With r2SCAN, we obtain for CeCoB4 (P4/mmm) a magnetic moment of 0.08 μB per atom.

Calculations on Ca2TiSe4 (#55) with r2SCAN yield a magnetic moment of 0.00 μB per atom.

With r2SCAN, we obtain for BaYZr2O5N (P1) a magnetic moment of 0.00 μB per atom.

With r2SCAN, we obtain for CuMg4O5 (#139) (remark: the magnetic order is undecided) a magnetic moment of 0.10 μB per atom.

With r2SCAN, we obtain for Y6CrTe2 (P-62m) a magnetic moment of 0.00 μB per atom.

Calculations on Mn5FeGe3 (#193) with r2SCAN (remark: the magnetic order is undecided) yield a magnetic moment of 0.00 μB per atom.

Calculations on Sn4C (P-3m1) with r2SCAN yield a magnetic moment of 0.00 μB per atom.

Calculations on defect chalcopyrite ZnGa2Te4 (I-4) with r2SCAN+rVV10 yield a magnetic moment of 0.00 μB per atom.

Calculations on ZrW (Fd-3m) with r2SCAN yield a magnetic moment of 0.00 μB per atom.

Calculations on Ca2Ti (#13) with optB86b-vdW (remark: the magnetic order is undecided) yield a magnetic moment of 0.00 μB per atom.

Calculations on CuV2S4 (Fd-3m) with PBEsol yield a magnetic moment of 0.00 μB per atom.

With r2SCAN, we obtain for Zr3Os3AlSi2 (P-62m) a magnetic moment of 0.00 μB per atom.

With r2SCAN+rVV10, we obtain for BiMg2Se3F (#148) a magnetic moment of 0.00 μB per atom.

With r2SCAN, we obtain for Hf2V3Ga (#194) (remark: the magnetic order is undecided) a magnetic moment of 0.14 μB per atom.

Calculations on AgAsTeO6 (#163) with r2SCAN yield a magnetic moment of 0.00 μB per atom.

Calculations on Cd4P2I3 (Pa-3) with r2SCAN yield a magnetic moment of 0.00 μB per atom.

With r2SCAN+U+rVV10, we obtain for Fe2(SO4)2(OH)2·7H2O (#1) a magnetic moment of 0.00 μB per atom.

Calculations on Te2S4 (#36) with rev-vdW-DF2 yield a magnetic moment of 0.00 μB per atom.

With r2SCAN, we obtain for Ag2TaXeF11 (C2/c) a magnetic moment of 0.00 μB per atom.

Calculations on U3N5 (#15) with r2SCAN yield a magnetic moment of 0.38 μB per atom.

With r2SCAN+U, we obtain for Mg5V3O8 (#166) a magnetic moment of 0.00 μB per atom.

Calculations on Ti6Mo2Ge (R-3) with r2SCAN (remark: the magnetic order is undecided) yield a magnetic moment of 0.34 μB per atom.

Calculations on RaAg2Au4 (#58) with r2SCAN yield a magnetic moment of 0.00 μB per atom.

With r2SCAN+rVV10, we obtain for Y2MoO6 (#68) a magnetic moment of 0.00 μB per atom.

Calculations on GdZrO4 (#12) with r2SCAN yield a magnetic moment of 0.00 μB per atom.

Calculations on Cu3O2(O2) (#2) with HSE06 yield a magnetic moment of 0.00 μB per atom.

Calculations on HfGeF8 (#66) with r2SCAN+rVV10 yield a magnetic moment of 0.00 μB per atom.

With r2SCAN, we obtain for NbInSn (#127) a magnetic moment of 0.00 μB per atom.

With r2SCAN, we obtain for Al2GeO5 (#63) a magnetic moment of 0.00 μB per atom.

Calculations on GaNbWO6 (#60) with r2SCAN yield a magnetic moment of 0.00 μB per atom.

With r2SCAN+rVV10, we obtain for BiHg4GaS4 (#216) a magnetic moment of 0.00 μB per atom.

Calculations on KCuMoO4(OH) (Pnma) with r2SCAN yield a magnetic moment of 0.00 μB per atom.